According to r2SCAN with HSE06 band edges, a F-on-O substitution (F(O)) in monoclinic Sr2Sb2O2Se3 (C2/m) (in the growth that favours it most) (remark: By its imaginary polar vibration the perfect crystal would distort at 0 K, and these numbers are for the undistorted form) has an E_f(q = +1, E_F = E_VBM) of 0.43 eV.